Computed values

## orthorhombic gallium molybdenum telluride GaMoTe₂ in Cmmm
r2SCAN+rVV10 results
volumetric mass density: 6.57 g/cc
energy above the lowest-energy combination of other phases: 416 meV atom⁻¹
cohesive energy Ec: 3.44 eV per atom
DOS at the Fermi level: 0.52 per eV per atom